Computed values

## hexagonal C (0001) contact to m-LaVO4 (011)
r²SCAN+rVV10 with HSE06 band edges results
remark: this method failed a lab check: a barrier's change between two metals on one substrate
electron Schottky barrier: 1.72 eV
hole Schottky barrier: 3.39 eV

## rutile-type IrO2 (101) contact to rhombohedral LaAlO3 (10-11), lattice match 3
r²SCAN+rVV10 with HSE06 band edges results
remark: this method failed a lab check: a barrier's change between two metals on one substrate
electron Schottky barrier: 1.36 eV
hole Schottky barrier: 3.88 eV

## Zn on a Si (110) substrate
r²SCAN with HSE06 band edges results
electron Schottky barrier: 0.609 eV
hole Schottky barrier: 0.510 eV
expt.: Zn on Si: Schottky barrier for electrons 0.75 eV (300 K, n-type), Schottky barrier for holes 0.5 eV (p-type)

## body-centered cubic W (110) contact to cubic GaN (110)
r²SCAN+rVV10 with HSE06 band edges results
remark: this method failed a lab check: a barrier's change between two metals on one substrate
electron Schottky barrier: 0.302 eV
hole Schottky barrier: 2.70 eV
expt.: W on GaN: Schottky barrier for electrons 0.8 eV

## 3C-Ag (111) contact to K2NiF4-type Ba2ZrS4 (001)
r²SCAN+rVV10 with HSE06 band edges results
remark: this method failed a lab check: a barrier's change between two metals on one substrate
electron Schottky barrier: -0.607 eV
hole Schottky barrier: 1.97 eV

## cubic NiAl (110) contact to cubic Rb2Te (110), lattice match 2
r²SCAN+rVV10 with HSE06 band edges results
remark: this method failed a lab check: a barrier's change between two metals on one substrate
electron Schottky barrier: 0.701 eV
hole Schottky barrier: 1.82 eV

## P4/mbm YB4(100) on P-3m1 CaO2H2(0001)
r²SCAN+rVV10 with HSE06 band edges results
remark: this method failed a lab check: a barrier's change between two metals on one substrate
electron Schottky barrier: 2.02 eV
hole Schottky barrier: 4.13 eV

## tetragonal Mo2B (101) contact to orthorhombic GdAlO3 (001)
r²SCAN+rVV10 with HSE06 band edges results
remark: this method failed a lab check: a barrier's change between two metals on one substrate; 4f levels left out
electron Schottky barrier: 2.96 eV
hole Schottky barrier: 3.88 eV